Au2Cu3InSn6 [Cm, monoclinic], neutral v_Cu (next to 1 Au, 1 Cu and 6 Sn), 36-atom supercell; HSEsol; D(E) averaged from about 0.4 eV below to about 0.4 eV above E_F 0.308 states/eV per atom
Ti6MoFe [I4/mmm], W substituting for Mo, 1 in 4; MS0; D(E) averaged from about 0.4 eV below to about 0.4 eV above E_F 1.243 states/eV per atom
MnRu2As [P4/mmm, tetragonal], neutral Mn_Ru, 32-atom supercell; DFT-PBEsol; D(E) averaged from about 0.4 eV below to about 0.4 eV above E_F 0.618 states/eV per atom; spin polarization near the Fermi level 50.66 %; net spin magnetic moment per cell 28.73 μ_B; max. atomic spin moment m_s 3.239 μ_B
ordered Mn5Ge1.5Si1.5 [P-62m, hexagonal]; DFT-PBEsol; D(E) averaged from about 0.4 eV below to about 0.4 eV above E_F 0.930 states/eV per atom; spin polarization near the Fermi level 2.23 %; max. atomic spin moment m_s 2.759 μ_B
MnSnIn4S8 [R3m, rhombohedral], neutral v_S (next to 3 In and 1 Sn), 28-atom supercell; DFT-r2SCAN (remark: not the ground state); D(E) averaged from about 0.4 eV below to about 0.4 eV above E_F 0.136 states/eV per atom; spin polarization near the Fermi level 6.58 %; net spin magnetic moment per cell 9.076 μ_B; max. atomic spin moment m_s 4.316 μ_B
Sc4PdAu2Ga [R-3m, rhombohedral]; MS0; D(E) averaged from about 0.4 eV below to about 0.4 eV above E_F 0.583 states/eV per atom
Fr3Bi [I4/mmm, tetragonal]; LAK; D(E) averaged from about 0.4 eV below to about 0.4 eV above E_F 0.681 states/eV per atom
SrMgRh2Ge2 [P4mm, tetragonal], As_Ge (site 1 of 2), 1-in-8 replacement; DFT-HSE06; D(E) averaged from about 0.4 eV below to about 0.4 eV above E_F 0.297 states/eV per atom
NbW3S5Te3 [P3m1, trigonal]; DFT (LDA); D(E) averaged from about 0.4 eV below to about 0.4 eV above E_F 0.285 states/eV per atom
CaZnSi [P6_3/mmc, hexagonal], Sn_Si, 25% Sn-doped; r2SCAN+SOC; D(E) averaged from about 0.4 eV below to about 0.4 eV above E_F 0.265 states/eV per atom
CoGa5 [I4/mcm]; DFT-r2SCAN; D(E) averaged from about 0.4 eV below to about 0.4 eV above E_F 0.324 states/eV per atom
Ti4GaN2 [Cmcm, orthorhombic], O_N, 12.5% O-doped; DFT-HSE06; D(E) averaged from about 0.4 eV below to about 0.4 eV above E_F 0.334 states/eV per atom
Ti3ZnCN [P-3m1], neutral Zn-on-Ti antisite (next to 3 N), 48-atom cell; DFT-HSE06; D(E) averaged from about 0.4 eV below to about 0.4 eV above E_F 0.311 states/eV per atom
RuRhAl2 [Fm-3m, cubic]; DFT-r2SCAN (remark: doubtful); D(E) averaged from about 0.4 eV below to about 0.4 eV above E_F 0.361 states/eV per atom
Rh3Si [I4/mcm, tetragonal], In_Si, 1-in-8 replacement; DFT-PBEsol; D(E) averaged from about 0.4 eV below to about 0.4 eV above E_F 0.875 states/eV per atom
Co7Cu [Fm-3m, cubic]; DFT (LDA); D(E) averaged from about 0.4 eV below to about 0.4 eV above E_F 1.299 states/eV per atom; spin polarization near the Fermi level -61.14 %; max. atomic spin moment m_s 1.587 μ_B
AuCu5Sn5Bi [P1, triclinic]; r2SCAN-L; D(E) averaged from about 0.4 eV below to about 0.4 eV above E_F 0.377 states/eV per atom
Y3RuAl3Sn2 [P31m], neutral Sn vacancy, 27-atom cell; DFT-r2SCAN; D(E) averaged from about 0.4 eV below to about 0.4 eV above E_F 0.369 states/eV per atom
MgHfBi [I4/mmm], Mo substituting for Hf, 1 in 10; r2SCAN+SOC; D(E) averaged from about 0.4 eV below to about 0.4 eV above E_F 0.407 states/eV per atom
La10Sn3Sb3 [P-62m]; OFR2; D(E) averaged from about 0.4 eV below to about 0.4 eV above E_F 1.039 states/eV per atom
CsAgF3 [I4/mcm, tetragonal]; WC; D(E) averaged from about 0.4 eV below to about 0.4 eV above E_F 0.254 states/eV per atom
Sr3TiFe2O9 [P-3m1, trigonal], Ru_Fe, 1-in-6 replacement; r2SCAN+rVV10; D(E) averaged from about 0.4 eV below to about 0.4 eV above E_F 0.066 states/eV per atom; spin polarization near the Fermi level 30.46 %; net spin magnetic moment per cell 24 μ_B; max. atomic spin moment m_s 3.748 μ_B
Zr3Sn [Pmmn, orthorhombic]; DFT-r2SCAN; D(E) averaged from about 0.4 eV below to about 0.4 eV above E_F 0.836 states/eV per atom
Cs2TaBr4I2 [I4/mmm, tetragonal]; r2SCAN-L (remark: doubtful: a missing or small moment may come from starting with too little spin, or none); D(E) averaged from about 0.4 eV below to about 0.4 eV above E_F 0.787 states/eV per atom